Calculated properties

According to r²SCAN, the Σ29 (423)[11-2] symmetric tilt grain boundary in rock-salt MgO has a shortest Mg–Mg interatomic distance of 2.62 angstrom, a shortest Mg-O distance of 1.94 angstrom and a shortest O–O interatomic distance of 2.60 angstrom.

At the r²SCAN+rVV10 level, a surface Co atom (bonded to 9 Co, and to 2 C and Ru of the adsorbate; level with the adsorbate-free surface's top heavy atom) beside the adsorbed product of the step Ru(dmbd)(CO)3 → Ru(dmbd)(CO)2* + CO* (dmbd = 2,3-dimethylbutadiene) on bare Co(0001) (coverage 1.19 per nm²) (remark: the product may have lower forms) shows a minimum Co–Co bond length of 2.38 angstrom, a largest bonded Co–Co distance of 2.64 angstrom, a length of the shortest cobalt–carbon bond to the adsorbate of 2.13 angstrom, a longest Co–C bond length to the adsorbate of 2.33 angstrom and a bond length between surface Co and adsorbate Ru of 2.47 angstrom.

At the PBE0-D3(BJ)/SMD//B3LYP-D4 level, the hydrolytic cleavage of the Si–H bond in Si(SiH3)F2-H (a cluster representing silicon) in liquid water (3 further explicit waters, in pure water, associative path) (remark: this method missed its lab check) shows a Gibbs free energy of activation ΔG‡ at 25 °C for the greatest climb from the reactants or any previously reached minimum of 53.8 kJ mol⁻¹ and a log10 of the per-bond transition state theory rate in s⁻¹ at 25 °C in pure H2O of 3.4.

At the B2GP-PLYP-D3(BJ)//ωB97X-D3(BJ) level, gaseous TaCl4I (name: tetrachloroiodotantalum) (remark: not checked against measurements; probably a little low, as the bonds to iodine come out too short) shows a vertical electron affinity of 2.26 eV and a vertical detachment energy of the anion of 2.78 eV.

According to rev-vdW-DF2, AlH2F(ads) → AlHF(ads) + H(ads) on CoAl(110) with mixed Al/Co termination (remark: this method puts whole depositions too far uphill) has a ΔEr (each adsorbed species calculated separately) of -0.20 eV.

According to HSE, wurtzite Al0.75Sc0.25N co-doped with Ca (8.33% of cation sites) and Ti (8.33% of cation sites) (stress-free, one quasi-random Al28Sc12Ti4Ca4N48 cell) has a clamped static relative permittivity perpendicular to the c axis of 9.96 and an ε∥(0) for E ∥ c at fixed strain of 14.02.

At the r²SCAN+SOC level, Cu4Zr3Si2 (P-62m) (r2SCAN structure) shows a ρ₀λ product along a (constant mean free path approximation) of 32.1 ×10⁻¹⁶ Ω m², a c-axis ρ₀λ figure of merit in the constant-mean-free-path approximation of 29.6 ×10⁻¹⁶ Ω m² and a ρ×λ figure of merit (constant mean free path, from the isotropic average of the conductivity tensor) of 31.2 ×10⁻¹⁶ Ω m².

According to PW6B95-D3(BJ)//ωB97X-D3(BJ), the gas-phase protolysis CoCp(CO)2 + CH3OH → Co(CH3O)(CO)2 + CpH (remark: the same calculation in ωB97M-V missed its lab check on transition metals' reaction enthalpies) has a ΔH of reaction at 298 K of 141.4 kJ mol⁻¹.

According to scalar-relativistic r²SCAN, an isolated pair of neutral Al and Nb atoms (lowest electronic state found, spin-unrestricted) has an excess of α over β electrons at an interatomic distance of 1.1 Å of 2, an excess of α over β electrons at an interatomic distance of 1.2 Å of 2, an excess of α over β electrons at an interatomic distance of 1.3 Å of 2, an excess of α over β electrons at an interatomic distance of 1.4 Å of 2, an excess of α over β electrons at an interatomic distance of 1.5 Å of 2 and an excess of α over β electrons at an interatomic distance of 1.6 Å of 2.

At the r²SCAN ΔSCF level, an In atom (neighbours O at 2.10, 2.11, 2.13, 2.15, 2.26 and 2.56 Å; nearest metal In at 3.08 Å) in amorphous InGaZnO4 generated with a cooling rate of 270 K/ps (defect-free, quenched sample 1) (remark: not checked against measurements; a learned potential made the glass) shows a ΔBE(In 3d) relative to the In mean in the defect-free film of -0.25 eV.

According to harmonic transition-state theory on RPBE//rev-vdW-DF2, splitting of chemisorbed C2H4 into adsorbed CH2CH and a hydrogen adatom on Si-terminated TaSi2(10-12) has a log10(kf/s⁻¹) at 200 °C of 6.2, a log10(kf/s⁻¹) at 300 °C of 7.5, a log10(kf/s⁻¹) at 400 °C of 8.4, a lg(k_rev/s⁻¹) at 300 °C, site-normalised, unit coverages of 6.2 and a log10 of the reaction probability per incident gas molecule at 300 °C of -7.0.

According to HISS, an N vacancy near the interface of Si3N4 on the polar faces of Al0.25Ga0.75N (1.2 Å into the amorphous Si3N4 from interface 1, the metal face, (0001), of Al0.25Ga0.75N against Si3N4, at a site bonded to 1 Ga + 2 Si, Fermi level at the VBM of Al0.25Ga0.75N, against N2 molecules) (remark: one site in one model; not checked against measurements) has a defect formation energy in charge state +3 of -1.70 eV, a defect formation energy in charge state +2 of 0.10 eV, a defect formation energy in charge state +1 of 1.19 eV, a defect formation energy in charge state 0 of 4.58 eV and a defect formation energy in charge state -1 of 8.22 eV.

According to ωB97X-D3(BJ), gaseous SiF3(OSiMe3)⁺ (doublet, cation of: trifluoro(trimethylsiloxy)silane) has a Hirshfeld charge of the central Si atom of 0.70 e, a least positive Hirshfeld partial charge among the fluorine atoms of -0.17 e, a most positive Hirshfeld charge on a single F atom of -0.15 e, a Hirshfeld charge on the trimethylsiloxo ligand of 0.77 e, a Hirshfeld spin population on the central Si atom of 0.00 and a Hirshfeld spin population on each F atom of 0.00.

At the ωB97M-V//ωB97X-D3(BJ) level, the gas-phase electron-impact dissociative ionization e + TaHCl → TaH⁺ + Cl + 2e (remark: not checked against measurements; a ground state's spin is unsure) shows a thermodynamic threshold energy at 0 K of 12.05 eV.

According to DD-r²SCAN, the In_Sn defect in rutile SnO2 (P42/mnm) (in its lowest form at each charge) (remark: not checked against measurements) has a (-/0) charge transition level above the VBM of 1.16 eV, a shift per unit pressure of the (0/-1) defect level measured from the valence band edge, ET − EV of -5 meV/GPa and a pressure derivative of the (0/-1) level depth below the conduction-band minimum of 59 meV/GPa.

According to a mean-field microkinetic model on optB88-vdW//rev-vdW-DF2 (worse than guessing on published processes), Mo3Si-on-Mo3Si(110) thermal ALD (Si-terminated starting surface, MoI4 pulse then Si2H6 pulse) (doses: 10 Pa for 2 s then 100 Pa for 10 s, with 5 s purges) (remark: this model missed its lab check; growth from the precursor alone may be false; some by-products' volatility is assumed; unlimited, CVD-like growth from an endless supply of gas, off the film's composition, with solid MoI2 favoured; the amount may depend on the film's assumed reach) has a net Mo growth per cycle at 300 °C of 150 atoms/nm² and a net Si growth per cycle at 300 °C of 300 atoms/nm².

According to r²SCAN+rVV10 on rev-vdW-DF2 geometries, K single atom + V_S(top) + V_S(bottom), same column, in free-standing 1H-TaS2 monolayer (remark: this method missed its lab check; noisy, as this method makes the sheet falsely magnetic) has a saddle-point energy for passing through, measured from the free-atom limit of 1.09 eV and a ΔETS for passing through the sheet (ref. adatom on pristine sheet) of 4.59 eV.

At the r²SCAN+rVV10 level, Hf single atom + V_S(top) + V_S(bottom), same column, in free-standing 1H-MoS2 monolayer (at the transition state for passing through) shows an atom-to-midplane distance of the sheet of 0.01 angstrom, a Bader effective charge of Hf, positive for electron loss of 1.35 e, a μ_Hf (Hirshfeld) of 0.00 μB, a net spin moment of 0 μB, a shortest Hf-Mo distance of 2.42 angstrom and a shortest Hf-S distance of 2.68 angstrom.

At the HSE06 (partly with r²SCAN force constants) + T-matrix and Boltzmann transport level, the Si_i defect in cubic InP (F-43m) (charge +2, no free-carrier scattering, 1e20 defects/cm³, 300 K, relaxation-time approximation) (remark: the same calculation in r2SCAN missed its lab check on dopants that give free carriers; the defect's scattering is probably a little low) shows a frequency below which phonons carry 50% of the heat of 1.2 THz and a phonon MFP Λ at κ_cum/κL = 50% of 790 nm.

At the harmonic transition-state theory on r²SCAN+rVV10//rev-vdW-DF2 level, the reaction CH3NCH2* → CH3NCH* + H* on Al-terminated γ-TiAl(110) (remark: the same calculation in rev-vdW-DF2 missed its lab check on barriers; the slab's lower magnetic state isn't used) shows a log10(kf/s⁻¹) at 200 °C of 10.3, a log10(kf/s⁻¹) at 300 °C of 10.8, a log10(kf/s⁻¹) at 400 °C of 11.2, a lg(k_rev/s⁻¹) at 300 °C, site-normalised, unit coverages of 5.6 and a log10 of the reaction probability per incident gas molecule at 300 °C of 0.0.

At the r²SCAN+rVV10 level, a free-standing (100) slab of polar orthorhombic (Pca21) HfO2 with 6 cation layers (polar axis c, at -3% biaxial strain, bare) (remark: not checked against measurements) shows a polar displacement in the middle of the film as a fraction of the bulk value, along the bulk displacement direction of 88 %, a magnitude of the in-plane cation–anion polar displacement at the film center of 0.295 angstrom and a magnitude of the relative cation–anion displacement along the surface normal in the middle of the slab of 0.000 angstrom.

According to ωB97M-V/SMD//B3LYP-D4, the first intermediate in the wet etching of silicon nitride by NH2O⁻(aq), modeled as Si-N bond breaking in the Si(NHSiH3)2(OH)-NHSiH3 cluster (3 further explicit waters, etchant at 1 mol/L, associative path; at this point: adduct) has a WBI(Si–N_leaving) of 0.60, an IAO atomic charge at the Si centre of 1.71 e and a leaving-nitrogen IAO charge of -1.16 e.

At the scalar-relativistic ωB97M-V level, an isolated pair of neutral Mg and W atoms (lowest electronic state found, head-on collision, by centre-of-mass energy) (remark: not checked against measurements; lacks spin-orbit coupling, which matters here) shows a minimum interatomic separation R_min in a collision at 1 eV of 2.146 angstrom, a minimum interatomic separation R_min in a collision at 3 eV of 1.947 angstrom, a minimum interatomic separation R_min in a collision at 10 eV of 1.631 angstrom, a minimum interatomic separation R_min in a collision at 30 eV of 1.315 angstrom and a minimum interatomic separation R_min in a collision at 100 eV of 1.021 angstrom.

At the ωB97M-V//ωB97X-D3(BJ) level, gaseous RhCl2 (remark: the doublet is spin-contaminated, so the true gap may be twice this) shows an energy of the doublet relative to the quartet of 49.8 kJ/mol.

According to harmonic transition-state theory on r²SCAN+rVV10//rev-vdW-DF2, the reaction Ru(dmbd)(CO)3* → Ru(CO)3* + dmbd* on Ru(0001) precovered with 0.6 dmbd per nm² (1.59 nm² cell, dmbd: 2,3-dimethylbutadiene) (remark: the same calculation in rev-vdW-DF2 missed its lab check on clean surfaces' barriers; DFT didn't follow the whole path; may be too fast, as any rise to the separated fragments isn't counted) has a log10(reaction probability per collision from the gas) at 300 °C, site blocking by the layer ignored of 0.0.

At the harmonic transition-state theory on RPBE//rev-vdW-DF2 level, the reaction Cu(CH3C(CH2)CH3)* → Cu* + CH3C(CH2)CH3* on Al-terminated θ-CuAl2(001) (remark: the surface itself rearranges; the saddle has no imaginary mode on a rigid slab; the saddle is mainly another motion than the bond's breaking) shows a lg(k_rev/s⁻¹) at 300 °C, site-normalised, unit coverages of 7.1.

According to scalar-relativistic CCSD(T), a pair of neutral Si and Cl atoms in vacuum (lowest electronic state found, relative to the separate atoms) (remark: not checked against measurements) has an interatomic potential at 0.4 Å of 1151.9 eV, an interatomic potential at 0.45 Å of 836.2 eV, an interatomic potential at 0.5 Å of 617.3 eV, an interatomic potential at 0.6 Å of 358.3 eV, an interatomic potential at 0.7 Å of 224.4 eV and an interatomic potential at 0.8 Å of 149.0 eV.

At the PBE0-D3(BJ) level, the gas-phase reaction B(CF3)3 → B(CF3)2 + CF3 (remark: not checked against measurements) shows a DH_298 (bond dissociation enthalpy) of 399.2 kJ mol⁻¹ and a ΔS of reaction at T = 298 K and p = 1 bar of 196 J/(mol K).

According to r²SCAN, C at the coincidence interface of Mo(110) with Ta-terminated WC-type TaN(0001) (most stable interstitial site, one solute atom per 1.05 nm², matched at 15:14 surface cells, rotated by 0.4°, TaN strained by 1.4% and -0.7%) (remark: not checked against measurements; an idealized interface, with no sites tried inside the TaN) has a ΔE_seg from a bulk Mo interstitial site (negative = attractive) of -2.22 eV.

At the HSE06-D3(BJ)//r²SCAN+rVV10 with a CCSD(T) cluster correction level, the etch step (*O)3Si(CH3) + HCl(g) → (*O)3SiCl + CH4(g) (HCl replacing CH3) on a-SiO2 with 4.1 Si-CH3 groups/nm² (at the Si that starts bonded to O at 1.61, O at 1.64, O at 1.66 and C at 1.84 Å, whose 1.84 Å bond breaks, 1.45 nm² cell) (remark: r2SCAN+rVV10 missed its lab check on barriers; may include the release of crowding strain; one patch of a glass that a learned potential made; one site of one small amorphous model) shows an energy barrier from the adsorbed reactants to the transition state of 2.50 eV, a transition state energy ETS referenced to the free reactants of 2.14 eV and a reverse activation energy relative to the adsorbed products of 3.37 eV.

At the r²SCAN-D4//ωB97X-D3(BJ) level, the neutral F loss channel in DEA to gaseous BF(OH2) leaving B(OH2)⁻ as a loosely bound complex (remark: not checked against measurements; the neutral has a lower form) shows a thermodynamic threshold energy at 0 K of 1.80 eV.

At the HSE06 ΔSCF level, an N atom (bonded to 1 Al at 1.90 Å and 3 Ga at 1.96 Å; 1.0 Å into the Al0.5Ga0.5N from the interface at the Ga face (0001) of GaN) in a stack of Al0.5Ga0.5N grown pseudomorphically on GaN(0001) (remark: atoms' shifts narrowly missed their lab check; one small model of the interface; the alloy is an ordered stand-in; includes this model's interface dipole) shows a nitrogen 1s binding energy minus its average over the interior of the GaN of 0.04 eV.